Crystal	Space group	System	Functional	Remark	Result
cubic calcium fluoride	-	Sc dopant on a Ca site, optimal growth conditions for forming the defect	r2SCAN with HSE06 band edges	-	formation energy with Fermi level at valence band top (charge +1) -6.82 eV; formation energy with Fermi level at valence band top (charge 0) 0.77 eV; formation energy with Fermi level at valence band top (charge -1) 10.16 eV; formation energy with Fermi level at valence band top (charge -2) 20.03 eV
monoclinic K$_4$B$_{10}$O$_{15}$(OH)$_4$	C2/c	Pm dopant on a K site, 8f (0.22, 0.39, 0.35), growth conditions giving the lowest defect formation energy	r2SCAN with HSE06 band edges	-	formation energy with Fermi level at valence band top (charge +2) -3.26 eV; formation energy with Fermi level at valence band top (charge +1) 0.78 eV; formation energy with Fermi level at valence band top (charge 0) 5.93 eV; formation energy with Fermi level at valence band top (charge -1) 11.66 eV; formation energy with Fermi level at valence band top (charge -2) 17.98 eV
tetragonal TiSnO$_4$	I4$_1$md	H in an interstitial position, optimal growth conditions for forming the defect	r2SCAN with HSE06 band edges	further charges may be stable	formation energy with Fermi level at valence band top (charge +1) -2.04 eV; formation energy with Fermi level at valence band top (charge 0) 1.14 eV
tetragonal SrZnAsF	P4/nmm	Sr antisite on the Zn site, optimal growth conditions for forming the defect	r2SCAN with HSE06 band edges	-	formation energy with Fermi level at valence band top (charge 0) 2.26 eV